DFT results

We ran DD-r²SCAN on a potassium interstitial (K_i) in α-quartz silica (in its lowest form at each charge) (remark: a doubtful state; depends on the cell's size; not checked against measurements) and found that its pressure coefficient of the (+1/-1) charge transition level with respect to the valence band edge is 88 meV/GPa and its linear pressure coefficient of E_CBM − ε(+1/-1) is 41 meV/GPa.